crystal	space group	functional	result
WP2	C2/m	hybrid DFT (HSE06)	density of electronic states g(E) within roughly 0.2 eV on either side of the Fermi level 0.189 states/eV per atom
Ti4GaSi	I422	HISS	density of electronic states g(E) within roughly 0.2 eV on either side of the Fermi level 0.430 states/eV per atom
TiNb2CN2	I4/mmm	hybrid DFT (HSE06)	density of electronic states g(E) within roughly 0.2 eV on either side of the Fermi level 0.261 states/eV per atom
L12 TiAl3	Pm-3m	DFT (PBEsol)	density of electronic states g(E) within roughly 0.2 eV on either side of the Fermi level 0.591 states/eV per atom; ⟨v_F⟩ 5.204 10⁵ m/s; Drude plasma energy ħω_p averaged over directions 5.996 eV; product of resistivity and electron mean free path, averaged over directions 9.103 10⁻¹⁶ Ω m²